Within MACE-MPA-0 (machine-learned potential), YLa3Cd2O8 in Amm2, orthorhombic is found to have a lowest optical phonon frequency at Γ (imaginary shown as negative) of -202.9 cm^-1.
Within SevenNet-l3i5 (machine-learned potential), AgSbTe in Pnma is found to have a lowest optical phonon frequency at Γ (imaginary shown as negative) of 21.00 cm^-1.
Within rVV10, C18H16S2 in P21/c, monoclinic (pressurized to 1.5 GPa) is found to have a lowest optical phonon frequency at Γ (imaginary shown as negative) of 43.29 cm^-1.
Within rVV10, NiNb2S4Se2 in C2/m is found to have a lowest optical phonon frequency at Γ (imaginary shown as negative) of 72.50 cm^-1.
Within PBEsol, Rh2PbAs in Pmc21 is found to have a lowest optical phonon frequency at Γ (imaginary shown as negative) of 66.15 cm^-1.
Within rVV10, C7H10N2O2 in P-1, triclinic (pressurized to 4 GPa) (remark: doubtful: the cell isn't fully relaxed) is found to have a lowest optical phonon frequency at Γ (imaginary shown as negative) of 92.05 cm^-1.
Within PBEsol, AgMnHf in I4mm, tetragonal is found to have a lowest optical phonon frequency at Γ (imaginary shown as negative) of 137.2 cm^-1.
Within PBEsol, AlGaScN3 in P3m1, trigonal is found to have a lowest optical phonon frequency at Γ (imaginary shown as negative) of 134.8 cm^-1, a ⟨ε∞⟩ of 8.001 and a n_avg (long-wavelength limit, mean over directions) of 2.829.
C12H16Cl4N2O6Pt in P-1 (at 4 GPa) was studied in rVV10, where its lowest optical phonon frequency at Γ (imaginary shown as negative) equals 56.21 cm^-1.
Within PBEsol, AuPbTeF in P4/nmm is found to have a lowest optical phonon frequency at Γ (imaginary shown as negative) of -30.55 cm^-1.
Within r2SCAN+D3(BJ), dimercury difluoride in I4/mmm, tetragonal (pressurized to 0.5 GPa) is found to have a lowest optical phonon frequency at Γ (imaginary shown as negative) of 43.66 cm^-1.
BiCu3 in I4/mmm, tetragonal was studied in PET-OMat-S (machine-learned potential), where its lowest optical phonon frequency at Γ (imaginary shown as negative) equals 45.52 cm^-1.
ditellurium iodide in C2/m, monoclinic was studied in r2SCAN+D3(BJ), where its lowest optical phonon frequency at Γ (imaginary shown as negative) equals 32.22 cm^-1.
Within PBEsol, Zn3RhLa4 in Pmm2, orthorhombic is found to have a lowest optical phonon frequency at Γ (imaginary shown as negative) of 14.36 cm^-1.
Within rVV10, C15Bi2O15W3 in P-1, triclinic (pressurized to 2 GPa) (remark: doubtful: the cell isn't fully relaxed) is found to have a lowest optical phonon frequency at Γ (imaginary shown as negative) of 18.20 cm^-1.
LuSF in R-3m, rhombohedral was studied in PBEsol, where its lowest optical phonon frequency at Γ (imaginary shown as negative) equals 44.79 cm^-1, its ⟨ε∞⟩ equals 5.194, its n_avg (long-wavelength limit, mean over directions) equals 2.279 and its ne − no equals 0.012.
Within HSE06, CoIr8 in I4/mmm, tetragonal is found to have a lowest optical phonon frequency at Γ (imaginary shown as negative) of 102.0 cm^-1.
wurtzite Si0.5Ge0.5 in P63mc, hexagonal was studied in MACE-MPA-0 (machine-learned potential), where its lowest optical phonon frequency at Γ (imaginary shown as negative) equals 91.36 cm^-1.
SnCuAu2 in R3m, rhombohedral was studied in PBEsol, where its lowest optical phonon frequency at Γ (imaginary shown as negative) equals 80.21 cm^-1.
Within PBEsol, IrCoLa in Imma, orthorhombic (pressurized to 20 GPa) is found to have a lowest optical phonon frequency at Γ (imaginary shown as negative) of 67.40 cm^-1.
In2Ga6N in Fm-3m, cubic was studied in PET-OMat-S (machine-learned potential), where its lowest optical phonon frequency at Γ (imaginary shown as negative) equals -122.5 cm^-1.
Cu2AuIn4 in C2/m was studied in SevenNet-l3i5 (machine-learned potential), where its lowest optical phonon frequency at Γ (imaginary shown as negative) equals 43.35 cm^-1.
Within MACE-MPA-0 (machine-learned potential), Al8Y3Ca in R3m, rhombohedral is found to have a lowest optical phonon frequency at Γ (imaginary shown as negative) of 95.84 cm^-1.
Within rigid-ion Morse (force field), Ca4ZnO5 in I4 is found to have a lowest optical phonon frequency at Γ (imaginary shown as negative) of 108.1 cm^-1.
NaAlSi in P4/nmm (+1% biaxial strain in the (001) plane) was studied in PET-OMat-S (machine-learned potential), where its lowest optical phonon frequency at Γ (imaginary shown as negative) equals 106.9 cm^-1.
Al4LiNa3C4 in P-6m2, hexagonal was studied in PBEsol, where its lowest optical phonon frequency at Γ (imaginary shown as negative) equals -176.4 cm^-1.
Mg4S2I3Br in Cm, monoclinic was studied in rVV10, where its lowest optical phonon frequency at Γ (imaginary shown as negative) equals 47.72 cm^-1.
Within MACE-MPA-0 (machine-learned potential), MoNbBa2O6 in Fm-3m, cubic (remark: not the ground state) is found to have a lowest optical phonon frequency at Γ (imaginary shown as negative) of 71.47 cm^-1.
Ca3Cu2O5 in Immm was studied in SevenNet-l3i5 (machine-learned potential), where its lowest optical phonon frequency at Γ (imaginary shown as negative) equals 82.37 cm^-1.
GaRuCr in P3m1, trigonal was studied in MACE-MPA-0 (machine-learned potential), where its lowest optical phonon frequency at Γ (imaginary shown as negative) equals 122.5 cm^-1.
Within PBEsol, Fe3MnP4 in Pmm2, orthorhombic is found to have a lowest optical phonon frequency at Γ (imaginary shown as negative) of -169.3 cm^-1.
LuSc3La2O9 in P3m1, trigonal was studied in SevenNet-0 (machine-learned potential), where its lowest optical phonon frequency at Γ (imaginary shown as negative) equals 48.25 cm^-1.